First-principles data

| Formula | Space group | Case | Functional | Result |
|---|---|---|---|---|
| Li2 Mo1 O4 Zr1 | P$\bar{6}$m2, #187 | +1.5% biaxial strain in the (0001) plane | rVV10 | density of states within about 0.2 eV of the Fermi level 0.665 states/eV per atom |
| KScSn2O6 | Amm2 | on the lattice of KScTi2O6 | PBE | hole mass (harmonic mean over directions) 1.545 m_e |
| CoAg2Al | P3m1 | at 5 GPa | LDA | density of states within about 0.2 eV of the Fermi level 0.627 states/eV per atom; mean Fermi velocity 3.950 10⁵ m/s |
| B2 Cd1 Sb1 Sc6 | P4/mmm, #123 | +1.2% uniaxial strain along [001] | PBEsol | density of states within about 0.2 eV of the Fermi level 0.720 states/eV per atom; energy relative to the unstrained cell 1.436 meV/atom; uniaxial stress, positive in tension 2.100 GPa |